HSE06 on r²SCAN geometries gives an O atom (bonded to 1 In and 3 Zn; 3.44 Å from the defect) at an O vacancy (charge 0; the missing O was bonded to 2 Ga and 1 Zn; nearest metals Ga at 1.3 Å, Zn at 1.9 Å, Ga at 2.5 Å, Ga at 3.1 Å and Zn at 3.4 Å) in InGaZnO$_4$ in the amorphous phase (remark: such values missed their lab check; a learned potential made the glass) a nuclear quadrupole coupling constant C_Q of ¹⁷O of -2.92 MHz.